- AlB3N3P [No. 187]: DFT (LDA) mean atomic volume 13 Å3/atom
- Zn2STe [I-42d]: r²SCAN50 calculated direct gap Eg,dir 4.998 eV